Compound  Space group  Case  Functional  Energy required to interchange two atoms on nearby lattice sites [eV]
In2Te5(I)  Cc  In and Te on each other's sites, charge: 0  r2SCAN+rVV10  1.53
half-Heusler ScPdBi  F-43m  Bi and Sc on each other's sites, charge: 0  r2SCAN  4.30
Ir₅ZnIn₂B₂  P4/mbm  In_Zn–Zn_In double antisite, charge: 0  r2SCAN  0.25
beta-Si₃N₄  P6₃/m  N_Si–Si_N double antisite, charge: 0  r2SCAN  10.79
wurtzite BP  P6₃mc  B_P–P_B double antisite, charge: 0  r2SCAN  2.55
InAlSb2  I-42d  Al and In on each other's sites, charge: 0  r2SCAN+rVV10  0.10
FeNiPt2  P4/mmm  Fe and Ni on each other's sites, charge: 0  r2SCAN  0.45
CdGaAsS  R3m  Cd_Ga–Ga_Cd double antisite, charge: 0  r2SCAN  0.76